Computed values

* amorphous InGaZnO4, O atom (neighbours Ga at 1.84 Å (which has 4 O), Ga at 1.95 Å (5 O), In at 2.12 Å (6 O)), defect-free, quenched sample 7, rearranged to a lower form, 1 eV broadening, energy scale calibrated to ZnO's measured peak: LAK with a full core hole on r²SCAN geometries (remark: such values missed their lab check; a learned potential made the glass) O K-edge absorption threshold (taken at a cross-section of 0.25 Mb) 532.01 eV, centre of gravity of the oxygen K-edge X-ray absorption spectrum over 528–548 eV 538.80 eV, energy of the 1st of 3 peaks in the oxygen K-edge X-ray absorption spectrum 534.4 eV, energy of the 2nd of 3 peaks in the O K-edge XANES 537.2 eV, position of the 3rd of 3 oxygen K-edge X-ray absorption peaks 541.8 eV